Within HSE06, BiTeF (P63mc) is found to have a volume of 28.8 Å³/atom.